According to HSE06 on r²SCAN geometries, an O atom (bonded to 3 In and 1 Zn; 2.62 Å from the defect) at an O vacancy holding two H (charge 0; as two H on metals; the missing O was bonded to 3 In and 1 Ga; nearest metals Ga at 1.7 Å, In at 2.1 Å, In at 2.3 Å, In at 2.6 Å and Zn at 3.4 Å) in amorphous InGaZnO4 (a-InGaZnO4) (remark: such values missed their lab check; a learned potential made the glass; the sign means little, as η is near 1) has an oxygen-17 quadrupolar coupling C_Q of 1.93 MHz.
At the ωB97M-V//ωB97X-D3(BJ) level, gaseous Co(CO)2(NO) (name: dicarbonyl(nitrosyl)cobalt) (remark: spin-contaminated; not a one-electron transition, so may not be a spectrum's first strong band) shows a Co 3d character of the vertically ionized orbital of 93 %, a Co 4s character of the vertically ionized orbital of 5 % and a r.m.s. radius of the orbital that loses an electron on vertical ionisation of 0.8 Å.
According to r²SCAN ΔSCF on r²SCAN+rVV10 geometries, an O atom (bonded to C, and to 2 Ru of the surface) of intact adsorbed butanal on clean (0001) surface of ruthenium (areal coverage of 0.99 per square nanometer) (remark: its lab check passed, but had no case like this) has an O 1s core-level binding energy (CLBE, Fermi-level reference, aligned to one measured peak) of 530.87 eV.
At the DD-PBE0 on r²SCAN geometries level, an interstitial K impurity in carbon-doped silicon oxide (SiCOH) with 2 CH3 per 3 Si (charge state q = +1, arithmetic mean over cells) (remark: not checked against measurements; the glass is a bond-switching model) shows an effective migration barrier over 10 Å, measured from the lowest site of 0.85 eV.
At the rev-vdW-DF2//r²SCAN+rVV10 level, the reaction O-WF5* + H → O-WF4* + HF (ligand's removal by a hydrogen atom; following O-H* + WF6 → O-WF5* + HF; the grafted W is bonded to one O of the surface) on hydroxylated α-cristobalite SiO2(101) (single silanols, 4.9 OH/nm²) (1.63 nm² supercell) (remark: not checked against measurements) shows an overall reaction energy ΔE (isolated reactants → isolated products) of -0.90 eV, a ΔE_rxn (separated reactants → separated products, best site found) of -1.03 eV, a ΔE (separated reactants → adsorbed products, before desorption) of -0.98 eV and a desorption energy E_des of the gaseous product of 0.08 eV.
According to PBEsol ΔSCF on HSE06 geometries, an Al atom (bonded to 5 O at 1.84 to 1.96 Å; 5.8 Å into the amorphous Al2O3 from the interface) in a stack of amorphous Al2O3 layer on a bixbyite-structured In2O3(001) substrate (remark: atoms' shifts narrowly missed their lab check; one small model of the interface; the frozen core made Al's shifts 12% off in test molecules) has a ΔEB(Al 2p) referenced to the average line position inside the a-Al2O3 layer of 0.99 eV, an initial-state contribution to the Al 2p core-level shift relative to the mean line inside the amorphous Al2O3 of 1.00 eV and an electronic relaxation contribution to the Al 2p BE shift from the average over interior aluminum atoms of the amorphous Al2O3 of -0.01 eV.
According to r²SCAN+rVV10, the etch step *WCl4 + *Cl → WCl5(g) (the W is an adatom, and takes Cl from the terrace) on W(110) with 0.9×10¹⁴ Cl/cm² on its terrace (1.13 nm² surface cell) (remark: not checked against measurements; its electronic state is in doubt) has a ΔEr to the lowest-energy adsorbed product found of 0.88 eV.
According to r²SCAN+rVV10, Si0.5Ge0.5(100)-(2×1), initially with one H on each dimer atom, in which 1.6 H per nm² have been swapped for F (1.23 nm² surface cell) (remark: from a provisional projection; one random arrangement of the alloy) has a bond-averaged F-Si ICOHP for added F atoms with Si coordination number 1 of -8.04 eV and an avg. F-Si bond order from ICOBI, added F on 1 Si of 0.66.
At the r²SCAN+rVV10 level, wurtzite GaN co-doped with Mg (4.17% of cation sites) and Si (4.17% of cation sites) (stress-free, Ga44Mg2Si2N48 SQS supercell, one configuration, monodomain) (remark: not checked against measurements) shows an elastic stiffness C11 of 360 GPa, an elastic stiffness C12 of 135 GPa, an elastic stiffness C13 of 98 GPa, an elastic stiffness C33 of 396 GPa and an elastic stiffness C44 of 96 GPa.
According to ωB97M-V//ωB97X-D3(BJ), the gas-phase dissociative electron attachment e⁻ + Ta(NtBu)F2 → TaF2 + NtBu⁻ (remark: not checked against measurements; a ground state's spin is unsure) has a thermodynamic energy threshold E_thr at 0 K of 5.66 eV.
According to r²SCAN+rVV10, C-doped antipolar orthorhombic Pbca ZrO2 with 6.25% of the cation sites occupied by C (relaxed lattice parameters and positions (zero stress), one Zr30C2O64 SQS, no configurational averaging) (remark: not checked against measurements) has a calculated band gap Eg (counting any defect levels) of 4.06 eV.
At the r²SCAN+rVV10 level, monoclinic (P21/c) ZrO2 with La on 12.5% of the cation sites and F on 6.25% of the anion sites (stress-free, one quasi-random Zr28La4O60F4 cell) shows an effective coordination number of lanthanum of 6.8, a mean bond distance of La to its bonded neighbours of 2.386 Å, an effective coordination number of zirconium of 6.6, a mean bond distance of Zr to its bonded neighbours of 2.145 Å, an effective coordination number of oxygen of 3.3 and a mean bond distance of O to its bonded neighbours of 2.157 Å.
According to rev-vdW-DF2, the reaction Ti(N(CH3)2)2(Cp)* → Ti(N(CH3)2)(Cp)* + N(CH3)2* on Si-terminated C54-TiSi2(111) has a breaking Ti-N bond distance at the TS of 3.64 Å, a magnitude of the imaginary vibrational wavenumber at the saddle point, slab kept rigid of 52 cm-1, a total net Bader charge of the adsorbed species in the TS geometry of -0.52 e and an E_ZPE(TS) − E_ZPE(IS) of -0.07 eV.
At the LDA on r²SCAN+rVV10 geometries level, a free-standing (011) slab of polar orthorhombic (Pca21) Hf0.5Zr0.5O2 with 8 cation layers (polar axis [001], Hf planes alternating with Zr planes, adsorbed F⁻ (positive face) and H⁺ (negative face), each at a coverage of 1 per 37 Å²) (remark: not checked against measurements) shows a surface energy (mean of both faces, relative to the crystal and free HF at 0 K) of 1.13 J/m², a ΔE vs. bulk m-phase (P21/c) and free HF at 0 K of 374.8 meV per cation and a parent-crystal ΔE vs. bulk monoclinic (P21/c) of 43.3 meV per cation.
At the scalar-relativistic r²SCAN level, the Ga + In system (two neutral atoms in free space) (in the lowest electronic state located) shows an ε_HOMO(R = 0.7 Å) of -6.69 eV, an ε_HOMO(R = 0.8 Å) of -7.18 eV, an ε_HOMO(R = 0.9 Å) of -6.35 eV, an ε_HOMO(R = 1 Å) of -5.43 eV, an ε_HOMO(R = 1.1 Å) of -5.46 eV and an ε_HOMO(R = 1.2 Å) of -5.61 eV.
At the CCSD(T)//ωB97X-D3(BJ) level, the H-loss channel forming NCl⁻ in DEA to gaseous NHCl (remark: not checked against measurements) shows a thermodynamic energy threshold E_thr at 0 K of 2.63 eV.